Computed values

Calculations on Ge on Si's site next to interstitial H in β-Si3N4 (P63/m) (charge -1, atom: N with 2 Si at 1.70 Å and 1 Ge at 2.03 Å, 1.8 Å from the defect) with r²SCAN yield a ground-state Bader charge of N of -2.15 e and a shift in the QTAIM atomic charge of N from its value in the defect-free crystal of 0.18 e.